According to r2SCAN+SOC, the point defect La_i^0 in La3IrPd2Sn3 (space group P-62m) (27-atom cell, from the pure elements) (remark: doubtful: it includes the strain energy of another functional's geometry) has a defect formation energy of 5.16 eV.